Task: estimate the r²SCAN+U+rVV10 result for CrF4 (C2/c, No. 15).
Answer: magnetization M 0.00 μB per atom

Q: What does r²SCAN+U give for RhVOF4 (P-1, No. 2)?
A: The crystal density is 4.87 g/cm3 and the E_compound − E_competing phases is 23 meV atom⁻¹.

Task: estimate the r²SCAN result for millerite (NiS).
Answer: magnetization M 0.00 μB per atom

Q: What does r²SCAN+rVV10 give for HfC2O5 (P1)?
A: The crystal density is 4.71 g/cm3, the E_compound − E_competing phases is 100 meV atom⁻¹ and the cohesive energy of the solid is 6.67 eV/atom.

Task: estimate the GGA-PBEsol result for Co3Rh5 (C2/m).
Answer: crystal density 11.33 g/cm3, E_compound − E_competing phases 108 meV atom⁻¹ and DOS at E_F 1.20 per eV per atom

Task: estimate the r²SCAN result for the (-111) surface of La10ThCoNiSb11 (P1).
Answer: surface energy γ 0.85 J m⁻²

Q: What does r²SCAN give for the (101) surface of CoPd5Si2 (P-1)?
A: The E_vac − E_F is 4.60 eV.

Q: What does HSE give for beta-TaON (P21/c, No. 14)?
A: The theoretical energy gap is 3.17 eV.
When it is measured, the band gap is 2.5 eV.

Task: estimate the r²SCAN result for AlB3C3 (C2/m).
Answer: E_f -0.07 eV/atom

Q: What does r²SCAN give for Sc2HfSi (P42/n)?
A: The crystal density is 5.92 g/cm3, the E_compound − E_competing phases is 84 meV atom⁻¹, the cohesive energy of the solid is 5.25 eV/atom and the DOS at E_F is 0.85 per eV per atom.

Task: estimate the r²SCAN result for Ag2SiO3 (P212121, No. 19).
Answer: theoretical energy gap 1.03 eV

Q: What does r²SCAN+rVV10 give for In2Ge2S3 (P-3m1)?
A: The E_f is -0.50 eV/atom.

Task: estimate the r²SCAN+U result for YCoMnF7 (P21/c).
Answer: V/N 12.4 Å³/atom

Task: estimate the r²SCAN+rVV10 result for Hf4S5 (P63/mmc, No. 194).
Answer: magnetization M 0.00 μB per atom

Q: What does r²SCAN give for Cu2TaO4 (P4122, No. 91)?
A: The V/N is 11.4 Å³/atom.

Task: estimate the r²SCAN result for Ga7Ge2 (P2/m, No. 10).
Answer: V/N 20.3 Å³/atom

Task: estimate the r²SCAN result for Hf2TaC (C2, No. 5).
Answer: E_f -0.54 eV/atom

Task: estimate the r²SCAN+rVV10 result for Sc2Au3P4 (P21/c, No. 14).
Answer: crystal density 7.26 g/cm3, E_compound − E_competing phases 79 meV atom⁻¹, cohesive energy of the solid 4.52 eV/atom and DOS at E_F 0.13 per eV per atom

Q: What does r²SCAN+U give for TlFeO2 (P21, No. 4)?
A: The site magnetic moment (max.) is 3.69 Bohr magnetons, the magnetic polarization J is 0.00 T and the energy of the lowest non-ferromagnetic order relative to the ferromagnetic state is -273 meV per magnetic atom.

Q: What does r²SCAN+rVV10 give for SiN2O7 (Pc, No. 7)?
A: The E_f is -1.04 eV/atom.

Q: What does r²SCAN give for PrZn3WN5 (P21)?
A: The V/N is 15.0 Å³/atom.

Task: estimate the r²SCAN+DMFT at 600 K with a fixed double counting, paramagnetic result for HfNbFe3Ru (R3m, No. 160) (double counting: fixed, bands: r2scan, kelvin: 600).
Answer: paramagnetic DMFT band gap 0.0 eV, max. long-lived local moment m_z (DMFT, PM phase) 0.64 Bohr magnetons and largest equal-time local moment ⟨m_z²⟩^(1/2) from dynamical mean-field theory (DMFT) 1.90 Bohr magnetons

Q: What does r²SCAN give for InGeSbO6 (P312, No. 149)?
A: The magnetization M is 0.00 μB per atom.

Q: What does r²SCAN give for TaMo2AlB4 (Pmmm, No. 47)?
A: The V/N is 10.3 Å³/atom.